DFT results

[r2SCAN] one additional He atom incorporated in an amorphous Ti37Al27C36 matrix, in one cell, at the highest saddle of the easiest endless path, with nearby atoms Al 2.14, Al 2.15, Al 2.20, C 2.24, C 2.35, Ti 2.51, Ti 2.53, Ti 2.95, Ti 3.17, Ti 3.20 Å away, without zero-point energy (remark: not checked against measurements; a site's energy may be too low, if the glass itself settled; a cell of the glass isn't fully settled; the settled glass's own saddles weren't calculated, which makes the barrier unsure; a most stable site has a host atom moved to another place, and a lower one may have been missed; for H in metallic glasses such barriers are mostly above the measured ones; a learned potential made the glass): activation energy of diffusion = 1.31 eV
[RPBE on rescaled r²SCAN geometries] one additional S atom incorporated in an amorphous Ta4N5 matrix, mean over cells, without zero-point energy (remark: not checked against measurements; a most stable site has a host atom moved to another place, and a lower one may have been missed; a site's energy may be too low, if the glass itself settled; leaves out a cell with no converged saddle; for H in metallic glasses such barriers are mostly above the measured ones; a learned potential made the glass): activation energy of diffusion = 3.91 eV
[PBEsol on rescaled r²SCAN geometries] an extra He atom in amorphous Ta2N, mean over cells, without zero-point energy (remark: not checked against measurements; a cell of the glass isn't fully settled; the settled glass's own saddles weren't calculated, which makes the barrier unsure; a most stable site has a host atom moved to another place, and a lower one may have been missed; one hop may have a higher saddle; for H in metallic glasses such barriers are mostly above the measured ones; a learned potential made the glass): activation energy of diffusion = 2.59 eV
[RPBE on rescaled r²SCAN geometries] one additional Cl atom incorporated in an amorphous Ta50N32O18 matrix, mean over cells, without zero-point energy (remark: not checked against measurements; a cell of the glass isn't fully settled; the settled glass's own saddles weren't calculated, which makes the barrier unsure; a most stable site has a host atom moved to another place, and a lower one may have been missed; an unconverged hop may be higher; leaves out a cell with no converged saddle; for H in metallic glasses such barriers are mostly above the measured ones; a learned potential made the glass): activation energy of diffusion = 4.32 eV
[r2SCAN] an extra He atom in amorphous WSi2, in one cell, at the highest saddle of the easiest endless path, with nearby atoms W 2.05, Si 2.21, Si 2.36 Å away, without zero-point energy (remark: not checked against measurements; a most stable site has a host atom moved to another place, and a lower one may have been missed; for H in metallic glasses such barriers are mostly above the measured ones; a learned potential made the glass): activation energy of diffusion = 2.65 eV
[r2SCAN] one additional He atom incorporated in an amorphous Ru50Ta50 matrix, mean over cells, without zero-point energy (remark: not checked against measurements; a site's energy may be too low, if the glass itself settled; for H in metallic glasses such barriers are mostly above the measured ones; a learned potential made the glass): activation energy of diffusion = 1.44 eV
[PBEsol on rescaled r²SCAN geometries] one additional He atom incorporated in an amorphous Ti35Si22N43 matrix, mean over cells, without zero-point energy (remark: not checked against measurements; the glass itself settled at a site, which makes this unsure; a most stable site has a host atom moved to another place, and a lower one may have been missed; a lowest site has an imaginary mode, so a lower one may exist; for H in metallic glasses such barriers are mostly above the measured ones; a learned potential made the glass): activation energy of diffusion = 2.15 eV
[PBEsol on rescaled r²SCAN geometries] one additional Ar atom incorporated in an amorphous TiSi matrix, in one cell, at the highest saddle of the easiest endless path, with nearby atoms Ti 2.28, Ti 2.30, Ti 2.79 Å away, without zero-point energy (remark: not checked against measurements; a site's energy may be too low, if the glass itself settled; a most stable site has a host atom moved to another place, and a lower one may have been missed; for H in metallic glasses such barriers are mostly above the measured ones; a learned potential made the glass): activation energy of diffusion = 2.33 eV
[PBEsol on rescaled r²SCAN geometries] one additional Br atom incorporated in an amorphous Ru50Ta50 matrix, mean over cells, without zero-point energy (remark: not checked against measurements; a site's energy may be too low, if the glass itself settled; a most stable site has a host atom moved to another place, and a lower one may have been missed; the chain of hops may not join up in DFT; for H in metallic glasses such barriers are mostly above the measured ones; a learned potential made the glass): activation energy of diffusion = 2.47 eV
[PBEsol on rescaled r²SCAN geometries] one additional Cl atom incorporated in an amorphous Ta4N5 matrix, in one cell, at the highest saddle of the easiest endless path, with nearby atoms Ta 2.36, N 2.38, N 2.43, N 2.52, N 2.52, Ta 2.58, Ta 2.63, Ta 2.99 Å away, without zero-point energy (remark: not checked against measurements; a most stable site has a host atom moved to another place, and a lower one may have been missed; for H in metallic glasses such barriers are mostly above the measured ones; a learned potential made the glass): activation energy of diffusion = 4.20 eV